DFT results

triclinic Li2IrBr2Cl4 in P-1 by r2SCAN+D3(BJ) => mean interatomic distance between bromine and its 3 nearest neighbouring atoms 2.625 Å